Simulation summary

## IGZO (P2/m), complex of Li at the Zn position and an In vacancy (Li_Zn–V_In), with its cations ordered, on the In site with 6 O neighbours at a mean 2.19 Å, net spin 3 μB at charge +1 and 2 μB at charge 0
DD-r2SCAN results
remark: the same atoms are lower as another defect
transition level above valence band (+1/0): 1.03 eV
transition level below conduction band (+1/0): 3.05 eV

## loss of one Br atom from adsorbed SiBrI to the surface, forming SiI* and Br*, on Si-terminated TaSi2(10-12)
optB88-vdW//rev-vdW-DF2 results
remark: not checked against measurements
reaction energy (each species adsorbed separately): -0.77 eV

## gaseous Zr(vinyl)(OMe)3, name: trimethoxo(vinyl)zirconium
ωB97M-V without VV10//ωB97X-D3(BJ) results
remark: not checked against measurements
mean static electronic polarizability: 18.3 Å³

## transition state for gas-phase ligand exchange between WF6 and AlH3 to give WHF5 and AlH2F, singlet path, step 2 of 2
ωB97X-D3(BJ) results
magnitude of the imaginary frequency: 188 cm-1
W-Al distance (additional bond between the two reactants): 3.02 Å
W-Al Mayer bond order (additional bond between the two reactants): 0.13
F-Al distance (additional bond between the two reactants): 2.44 Å
F-Al Mayer bond order (additional bond between the two reactants): 0.13
total Hirshfeld charge on the first reactant's atoms: -0.14 e

## dehydrated amorphous SiO2 surface exposing strained silicon atoms and bearing 1.4 free OH groups per square nanometer, surface Si atom (bonded to 3 O, and to O of the adsorbate; 1.1 Å below the adsorbate-free surface's top heavy atom) beside reacted CF3COOH (split into C2F3O2 (on Si) and H (on O)), coverage 0.69 per nm²
r2SCAN ΔSCF on r2SCAN+rVV10 geometries results
remark: its lab check passed, but had no case like this; one small patch, and a learned potential made the glass; the surface is metastable, as it has a lower form; other products may be lower
core-level Si 2p3/2 binding energy (from the vacuum level of the adsorbate-free surface, calibrated to one measured line): 109.80 eV
core-level Si 2p3/2 binding-energy shift (relative to the substrate's own line): 0.99 eV
initial-state part of the Si 2p3/2 shift (relative to the substrate's own line): 0.94 eV
final-state (screening) part of the Si 2p3/2 shift (relative to the substrate's own line): 0.05 eV

## adlayer of MeCp on Si-terminated ZrSi2(021) (axes c < a < b), 1.53 nm² cell
r2SCAN+rVV10//rev-vdW-DF2 results
remark: not checked against measurements
mean formation energy per adsorbate (0.7 per nm², against CH4(g) and H2(g)): 6.13 eV
mean formation energy per adsorbate (1.3 per nm², against CH4(g) and H2(g)): 6.15 eV
mean formation energy per adsorbate (2.0 per nm², against CH4(g) and H2(g)): 6.32 eV
mean formation energy per adsorbate (2.6 per nm², against CH4(g) and H2(g)): 6.46 eV
mean formation energy per adsorbate (3.3 per nm², against CH4(g) and H2(g)): 6.55 eV
mean formation energy per adsorbate (3.9 per nm², against CH4(g) and H2(g)): 6.76 eV

## monoclinic zirconium dioxide, Hg at the Zr position (Hg_Zr), net spin 1 μB at charge -1 and 0 μB at charge -2
HISS results
remark: one charge is never the lowest (negative U); this method missed its lab check
transition level above valence band (-1/-2): 1.78 eV
transition level below conduction band (-1/-2): 4.35 eV

## Pb2Y (Cmcm), r2SCAN structure, axes c < a < b
r2SCAN + Boltzmann transport with a constant mean free path results
remark: this method missed its lab check; the bands' parts of the mean Hall coefficient nearly cancel, so unequal scattering could change even its sign
apparent carrier density from the size of the mean Hall coefficient at 295 K: 21.1 ×10²² cm⁻³
Hall mobility at 295 K per nm of mean free path: 0.194 cm²/(V s)

## nickel monosilicide (Pnma), He interstitial (He_i), most stable site, He next to 4 Si and 6 Ni
r2SCAN results
Bader charge of He: -0.16 e
Bader volume of He: 3.6 Å³

## Ca-substituted perovskite SrTiO3 (4 Ca on Sr sites per 8 formula units), one quasi-random cell, (001) film clamped to the lattice of LaNiO3, space group Pm, pseudocubic axes a ≤ b
r2SCAN+rVV10 results
remark: not checked against measurements; the perovskite cell's tilts and polarity may come from its cation order; for one orientation of the dopants; the cell is polar, so this may be a frozen ferroelectric's response; omits the quantum motion that keeps real SrTiO3 non-polar; includes local shifts around the defects
ionic polarization from formal charges: 19.9 μC/cm²

## pristine Ru(0001), MoO2Cl2 adsorbed on a full inhibitor layer of (dimethylamino)trimethylsilane (bound by SiMe3(NMe2) → SiC5H14N* + ½ H2; 1.9 per nm²), less one molecule per cell,, 1.57 nm² cell, gas at 10 Pa
transition-state theory on optB88-vdW//r2SCAN+rVV10 results
remark: not checked against measurements; with estimated vibrations
log10 of the equilibrium fractional coverage by the intact molecule, ignoring reactions (400 °C): 0.0

## gaseous NbO2, name: niobium dioxide
binary-encounter-Bethe (BEB) theory on Hartree-Fock orbitals with an ωB97M-V threshold results
remark: not checked against measurements; Hartree-Fock's electronic state may differ from DFT's
total electron-impact ionization cross section at 8 eV: 0.0204 Å²
total electron-impact ionization cross section at 10 eV: 0.299 Å²
total electron-impact ionization cross section at 12 eV: 0.557 Å²
total electron-impact ionization cross section at 15 eV: 1.29 Å²
total electron-impact ionization cross section at 20 eV: 2.92 Å²
total electron-impact ionization cross section at 30 eV: 4.99 Å²